DFT results

PET-OMAD-S (machine-learned potential) run on Sn5SiGe6 [P3m1, #156] (remark: without LO-TO splitting) finished: ω_max(Γ) = 330 cm⁻¹
PBEsol run on Y2STeH2 [P-3m1, #164] (remark: doubtful) finished: electron effective mass m* = 0.26 m₀
r2SCAN+SOC run on Hf4Ru5Zn [P4/mmm, #123] (remark: doubtful: it includes the strain energy of another functional's geometry) finished: formation energy per atom = -0.71 eV/atom
HSE06+D3 run on TiZr2S5Se [Cm, #8] finished: calculated energy band gap = 1.23 eV
PBEsol run on Zn3N2 [Fmmm, #69] (remark: doubtful: it relaxed to a cell whose proportions differ from the given one's by over 8%) finished: C33 = 318.2 GPa, C44 = 8.65 GPa, Voigt-Reuss-Hill Poisson ratio ν_VRH = 0.407
HSE06 run on K2BaTa2O7 [I4/mmm, #139], in the unit cell of K2SrTa2O7 finished: calculated energy band gap = 3.61 eV
r²SCAN run on TaTi [P4/nmm, #129], +3% biaxial strain in (100), no Poisson relaxation finished: average nearest-neighbor distance = 2.864 Å, minimum first-shell coordination distance d_min of Ta = 2.844 Å, largest Ta–ligand distance in the first coordination shell = 3.459 Å
PBEsol run on UHg2 [P6/mmm, #191], +2.4% equibiaxial strain in (0001) (remark: without LO-TO splitting) finished: ω_max(Γ) = 105 cm⁻¹